orthorhombic Ga6S15Sr5Zn in Ama2
functional: HSE06 hybrid DFT
calculated band gap: 3.6 eV

NaMn2H2Si3BO11 in P-1
functional: r2SCAN+U
calculated band gap: 3.5 eV

LaPtTe in C2/m
functional: HSE06 hybrid DFT
calculated band gap: 0.1 eV

monoclinic sodium hydrazinidoborane in P2_1/c
functional: HSE06 hybrid DFT
calculated band gap: 5.8 eV

orthorhombic AlF5Li2 in Cmcm
functional: HSE06 hybrid DFT
calculated band gap: 10.0 eV

Sr2MgAl3 in R-3m
functional: r2SCAN meta-GGA
calculated band gap: 0.0 eV

monoclinic LiO8Ru3 in P2_1/c
functional: HSE06 hybrid DFT
calculated band gap: 1.4 eV

Ce6BO6N3 in P21
functional: HSE06 hybrid DFT
calculated band gap: 0.4 eV

monoclinic LaO6Ra2Ta in C2/m
functional: HSE06 hybrid DFT
calculated band gap: 5.0 eV

tetragonal CuMg30O32Zn in P4/mmm
functional: HSE06 hybrid DFT
calculated band gap: 3.4 eV

tetragonal AlFrH4 in I4_1/amd
functional: HSE06 hybrid DFT
calculated band gap: 5.5 eV

rhombohedral Al2Cl8CuK in R-3
functional: HSE06 hybrid DFT
calculated band gap: 4.5 eV

orthorhombic K2S2Tl in Cmc2_1
functional: HSE06 hybrid DFT
calculated band gap: 0.0 eV

tetragonal calcium tetraboride in P4/mbm
functional: r2SCAN meta-GGA
calculated band gap: 0.0 eV

monoclinic LuNaO8Se2 in C2/m
functional: HSE06 hybrid DFT
calculated band gap: 5.7 eV

orthorhombic Ca2GeP2 in Cmc2_1
functional: HSE06 hybrid DFT
calculated band gap: 0.7 eV